DFT results

Compound  Symmetry  System  Functional  Volume [Å³ per atom]
cubic In2CuSn  Fm-3m, #225  -  PBE  24.0
CsSnI2Br perovskite  P4/mmm  +2% uniaxial strain along [100]  PBEsol  44.6